First-principles data

Q: What does DD-PBE0 give for PF5 in P4/n?
A: The theoretical band gap is 13.4 eV.